[PBEsol ΔSCF on r2SCAN+rVV10 geometries] clean Mo(110), surface Mo atom (bonded to 10 Mo, and to O and C of the adsorbate; level with the adsorbate-free surface's top heavy atom; one of 2 alike) beside intact adsorbed Co(CO)3(NO), coverage 0.89 per nm² (remark: its lab check passed, but had no case like this): Mo 3d5/2 BE (vs. E_F, one-point calibration to experiment) = 227.84 eV, binding energy offset of the molybdenum 3d5/2 photoemission peak from the substrate's own peak = -0.06 eV